DFT results

Au(110)/CdAs₂(110) interface
functional: r²SCAN+rVV10
remark: this method failed a lab check: work of separation
interface separation energy: 1.54 J m⁻²

BAs(111)A/Ge(111) interface, coincidence cell 3
functional: r²SCAN+rVV10
interface separation energy: 2.25 J m⁻²
minimum interfacial distance: 2.06 angstrom

Y₂SiO₅(001) (X2 oxyorthosilicate type)/Tl(0001) interface
functional: r²SCAN+rVV10
remark: this method failed a lab check: a work of adhesion's change between two substrates
work of interfacial separation per unit area: 0.640 J m⁻²
adhesion work (no more than twice the surface energy of the metal): 0.635 J m⁻²
Young–Dupré contact angle: 69.2 deg

Cu(110)/Cd₂GeAs₄(001) interface
functional: r²SCAN+rVV10
remark: this method failed a lab check: work of separation
interface separation energy: 1.71 J m⁻²

I-42d AgGaS2(103) on P63/mmc LiNbO2(0001)
functional: r²SCAN+rVV10
interface separation energy: 0.788 J m⁻²
minimum interfacial distance: 2.32 angstrom
interfacial dipole: 4.09 eV

body-centered cubic W(110)/TiSi₂(010) (Fddd) interface
functional: r²SCAN+rVV10
interface separation energy: 4.37 J m⁻²
minimum interfacial distance: 2.42 angstrom
junction contact potential: 0.461 eV

InBi(001)/YN(100) interface
functional: r²SCAN+rVV10
remark: this method failed a lab check: work of separation
interface separation energy: 0.514 J m⁻²

PtSn(10-10)/CaZrO₃(100) interface
functional: r²SCAN+rVV10
remark: this method failed a lab check: work of separation
interface separation energy: 1.06 J m⁻²

Immm K2PtS2(001) on C2/c BiVO4(010)
functional: r²SCAN+rVV10
interface separation energy: 0.591 J m⁻²
minimum interfacial distance: 2.66 angstrom
interfacial dipole: -2.91 eV

BaO-terminated BaZrO₃(001) (cubic perovskite type)/Cu(001) interface
functional: r²SCAN+rVV10
remark: this method failed a lab check: a work of adhesion's change between two substrates
work of interfacial separation per unit area: 0.840 J m⁻²
adhesion work (no more than twice the surface energy of the metal): 0.841 J m⁻²
Young–Dupré contact angle: 126 deg

PtCoO₂(0001)/hexagonal BN(0001) interface
functional: r²SCAN+rVV10
remark: this method failed a lab check: work of separation
interface separation energy: 1.26 J m⁻²

NaCl(110)/CeO₂(110) interface
functional: r²SCAN+rVV10
interface separation energy: 0.969 J m⁻²
minimum interfacial distance: 2.36 angstrom
interfacial dipole: 1.86 eV

Mo₅Si₃(110)/rhombohedral GeTe(11-20) interface, coincidence cell 2
functional: r²SCAN+rVV10
remark: this method failed a lab check: work of separation
interface separation energy: 2.39 J m⁻²

TiAlN₂(001) [rock salt (100)]/RuGa₂(111) interface
functional: r²SCAN+rVV10
remark: this method failed a lab check: work of separation
interface separation energy: 1.85 J m⁻²

RbLuSe₂(10-11)/NaHF₂(01-12) interface
functional: r²SCAN+rVV10
interface separation energy: 0.342 J m⁻²
minimum interfacial distance: 2.19 angstrom
interfacial dipole: -0.220 eV

KMgH₃(110)/NaCl(100) interface, coincidence cell 2
functional: r²SCAN+rVV10
interface separation energy: 0.345 J m⁻²
minimum interfacial distance: 2.22 angstrom
interfacial dipole: 0.322 eV